Simulation summary

- CdBH5 (space group C2/c, monoclinic), -1.5% (001) biaxial strain, out-of-plane dimension fixed: PBEsol m_e* 0.54 m₀
- MgAgAlSe3 (space group Cm), -3% uniaxial strain along [010]: MS0 m_e* 0.19 m₀
- Pb2MgSe3 (space group Immm, orthorhombic), biaxially strained by +1% in the (001) plane: PBEsol m_e* 0.18 m₀
- C30H18 (space group P2_1/c, monoclinic), under 2 GPa: r²SCAN+rVV10 m_e* 1.79 m₀